First-principles data

With r2SCAN, we obtain for a Si dangling bond (backed by three Si, a centre of the Pb family) near the interface of Si4O5N2 on (001)-oriented Si (0.9 Å into the Si from interface 1, total charge -1, reaction: Si-H + H in a bond of the channel → bare Si + H2) (remark: one path at one site in one model; the bonds that change differ from those named; the same calculation in HSE06 missed its lab check) a forward activation energy of 0.64 eV, a barrier height for the reverse reaction of 0.22 eV and a reaction energy of 0.42 eV.
With HSE06, we obtain for dangling bond on a silicon atom with two Si and one O nearest neighbors, in the vicinity of the interface of the Si(001)/SiO2/HfO2 stack (0.5 Å into the Si from interface 4, the lower (001) face of Si against SiO2, total charge 0, reaction: Si-H → bare Si + H on a nearby anion) (remark: one path at one site in one model; this method missed its lab check) a forward activation energy of 2.64 eV.
Calculations on vacant O site near the boundary between non-crystalline Al2O3 and non-crystalline In3GaZn2O8 (0.6 Å into the amorphous In3GaZn2O8 from interface 2, total charge +2, reaction: H in the O vacancy + H on a nearby anion → the vacancy + H2) with r2SCAN (remark: one path at one site in one model; a doubtful saddle; no saddle lies above both ends; the reactants have a lower arrangement; not checked against measurements) yield a forward activation energy of 1.03 eV.
With r2SCAN+rVV10, we obtain for a near-interface Si dangling bond with three C neighbours at nitrided SiO2 on the (0001) and (000-1) faces of 4H-SiC (0.7 Å into the 4H-SiC from interface 1, the Si face, (0001), of 4H-SiC against nitrided SiO2, total charge 0, reaction: Si• + H2 → Si-H + H) (remark: one path at one site in one model; a doubtful saddle; no saddle lies above both ends; the same calculation in HSE06 missed its lab check) a forward activation energy of 0.59 eV.
With RPBE, we obtain for a regular Si–O bond near the a-SiO2/a-InGaZnO4 interface (model 2) (2.1 Å into the amorphous SiO2 from interface 1, total charge 0, reaction: Si-O + HF → Si-F + H-O) (remark: one path at one site in one model; may include a change elsewhere in the stack; not checked against measurements) a forward activation energy of 1.77 eV, a barrier height for the reverse reaction of 0.74 eV and a reaction energy of 1.03 eV.
With r2SCAN, we obtain for vacant O site near the boundary between non-crystalline Al2O3 and non-crystalline InGaZn4O7 (0.7 Å into the amorphous Al2O3 from interface 1, total charge +1, reaction: H in the O vacancy → the vacancy + H on a nearby anion) (remark: one path at one site in one model; not checked against measurements) a forward activation energy of 1.75 eV.
Calculations on a threefold-coordinated Si atom with one dangling bond and three O neighbours, near the interface between SiO2 and Si0.75Ge0.25(001) strained to the Si lattice (3.6 Å into the amorphous SiO2 from interface 2, total charge 0, reaction: Si-H + H2O → Si-OH + H2) with HSE06 (remark: one path at one site in one model; an end point may not be fully relaxed; the path dips below its start; not checked against measurements) yield a forward activation energy of 1.55 eV.
Calculations on a near-interface Ga dangling bond backed by three N, Si3N4 on the polar faces of GaN (0.6 Å into the GaN from interface 1, the Ga face, (0001), of GaN against Si3N4, total charge 0, reaction: among the atoms of Ga-H + HF, a step that breaks Ga-H, Ga-F, Si-F and N-H and forms Ga-F and H-H) with RPBE (remark: one path at one site in one model; a more direct path may be much lower; not checked against measurements) yield a forward activation energy of 1.45 eV and a barrier height for the reverse reaction of 1.10 eV.
Calculations on a threefold-coordinated Ga with a dangling bond, bonded to two As and one O, near the interface of Al2O3 on the Ga-terminated GaAs(001) surface (0.8 Å into the GaAs from interface 1, the upper cation-terminated (001) face of GaAs against Al2O3, total charge 0, reaction: Ga-H + HF → Ga-F + H2) with HISS (remark: one path at one site in one model; the start was held apart, and is no minimum; a doubtful saddle; no saddle lies above both ends; not checked against measurements) yield a forward activation energy of 0.00 eV.
With HSE06, we obtain for an O dangling bond (backed by one Si) near the interface of SiO2 on Si(001) (3.8 Å into the amorphous SiO2 from interface 1, total charge 0, reaction: O-H + H′2 → O-H′ + HH′) (remark: one path at one site in one model; the reactants have a lower arrangement; this method missed its lab check) a forward activation energy of 2.79 eV and a reaction energy of -0.09 eV.
Calculations on near-interface trivalent silicon (two Si back bonds, one O back bond), HfO2 on Si(001) (0.6 Å into the Si from interface 2, the lower (001) face of Si against HfO2, total charge 0, reaction: Si-H → H in one of that atom's back bonds) with RPBE (remark: one path at one site in one model; the same calculation in HSE06 missed its lab check) yield a forward activation energy of 1.88 eV, a barrier height for the reverse reaction of 0.04 eV and a reaction energy of 1.85 eV.
With HISS, we obtain for host-network oxygen near the interface of a-InGaZnO4 covered by a-Al2O3 (3.1 Å into the amorphous Al2O3 from interface 2, total charge +1, reaction: O-H → H on another O, sought towards the channel's middle) (remark: one path at one site in one model; may include a change elsewhere in the stack; not checked against measurements) a forward activation energy of 0.20 eV.